HISS run on an O vacancy near the interface of amorphous HfO2 on amorphous In3GaZn2O8, 4.4 Å into the amorphous HfO2 from interface 1, at a site bonded to 3 Hf (remark: one site in one model; one charge is only metastable; the glass itself may hold the carrier; the same calculation in HSE06 missed its lab check) finished: transition level above valence band of amorphous In3GaZn2O8 (+1/0) = 3.64 eV
r2SCAN run on an O vacancy near the interface of amorphous Al2O3 on amorphous In3GaZn2O8, 4.2 Å into the amorphous In3GaZn2O8 from interface 2, at a site bonded to 3 In (remark: one site in one model; a metastable level in HSE06; the glass itself may hold the carrier; the same calculation in HSE06 missed its lab check) finished: transition level above valence band of amorphous In3GaZn2O8 (+1/0) = 1.18 eV